DFT results

Compound	Symmetry	System	Method	Remark	Result
short-circuited WN(0001)/Al$_{0.86}$Sc$_{0.14}$N(0001)/WN(0001) capacitor with a wurtzite film and W-terminated electrodes	-	8-cation-plane film, minority cations ordered in zigzag chains, NiAs-prototype WN strained to the film's in-plane lattice, idealized abrupt single-domain geometry, layer index increasing along P	r2SCAN+rVV10	not checked against measurements	plane-resolved DOS at E = E$_{F}$ in cation plane no. 7 0.0089 per eV per cation; plane-resolved DOS at E = E$_{F}$ in cation plane no. 8 0.036 per eV per cation
4H-SiC (P63mc) with S on 1.56% of the Si sites (7.6×10²⁰ cm⁻³)	-	periodic array of neutral dopants, site beside 4 C (hexagonal), at the undoped r2SCAN lattice, site symmetry m, no spin-orbit coupling	r2SCAN	not checked against measurements; another form is close in energy, and other methods may prefer it	mean energy of the S s level in the conduction band (above the valence band edge) 2.64 eV; bottom of the S s level in the conduction band (above the valence band edge) 2.44 eV; top of the S s level in the conduction band (above the valence band edge) 2.78 eV; filling of the S s level in the conduction band 0.0 %; share on S of the S s level in the conduction band 28 %
a-InZnO (In:Zn = 1:3)	-	Zn atom (bonded to 4 O; 3.62 Å from the defect) at an O vacancy (charge +2; the missing O was bonded to 1 In and 3 Zn; nearest metals Zn at 2.1 Å, Zn at 2.1 Å, In at 2.5 Å, Zn at 2.8 Å and In at 3.3 Å)	r2SCAN	not checked against measurements; a learned potential made the glass; without the cell's charged background, about 0.2 eV higher per unit of positive charge; with the core hole its sign may differ	initial-state ΔBE(Zn 1s) vs. the Zn mean in the defect-free film 0.14 eV; initial-state Zn 1s core-level binding energy shift relative to the same atom in the defect-free structure 0.01 eV
zinc sulfide	F-43m	lithium on the zinc sublattice at the S-core 30° Shockley partial dislocation, Burgers vector 1/6⟨112⟩, line along ⟨110⟩, glide plane (111), core structure: glide set, unreconstructed, one defect per 15.2 Å of line	r2SCAN	-	Li nearest-neighbour distance at the dislocation core (q = +1) 2.38 Å; q_Löwdin(Li) at the dislocation core, defect charge q = +1 0.63 e; distance of the lowest-energy site from the dislocation core centre, charge state +1 2.4 Å; percentage excess in Voronoi volume, in the pristine core, at its preferred site in charge state +1 -0.4 %
m-hafnium oxide	-	scandium at the hafnium position neighboring fluorine at the oxygen position, charge +1, spin 1/2, on the O site with 3 Hf at a mean 2.08 Å, about C1 symmetry, nucleus: O with 3 Hf at 2.04 to 2.19 Å, 2.69 Å from the atom with the most spin	PBEsol on HSE06 geometries	-	a$_{iso}$(¹⁷O) -7.10 MHz; ¹⁷O anisotropic hfi parameter (A∥ − a)/2 -13.3 MHz; e²qQ/h for ¹⁷O -1.49 MHz; spin-up minus spin-down electron count in the atom's Voronoi cell 0.086 electrons
(Zn, Ge)-codoped AlN in the rocksalt structure (4.17% and 4.17% of cation sites, respectively)	-	zero pressure, one Al$_{44}$Zn$_{2}$Ge$_{2}$N$_{48}$ SQS	PBEsol	the same calculation in r2SCAN+rVV10 missed its lab check	energy difference from the wurtzite phase, E − E$_{wurtzite}$ 276.5 meV per formula unit
layered hexagonal (held flat) AlN with Ca on 8.33% of the cation sites and Zr on 8.33% of the cation sites	-	clamped to the wurtzite phase's (0001) plane at +2% biaxial strain, one quasi-random Al40Ca4Zr4N48 cell	HSE06 on r2SCAN+rVV10 geometries	this method missed its lab check	computed E$_{gap}$ (counting any defect levels) 2.63 eV
cubic Y2O3	Ia-3	Ca on Y's site next to Si on Y's site, charge -1, spin 1/2, on the Y site with 6 O at a mean 2.28 Å and the Y site with 6 O at a mean 2.28 Å, about C1 symmetry, nucleus: O with 4 Y at 2.21 to 2.30 Å, 4.18 Å from the atom with the most spin	r2SCAN on HSE06 geometries	this charge is never the stable one; in a test radical the isotropic part was over 25% off the all-electron value	a$_{iso}$(¹⁷O) -16.0 MHz; ¹⁷O anisotropic hfi parameter (A∥ − a)/2 -3.04 MHz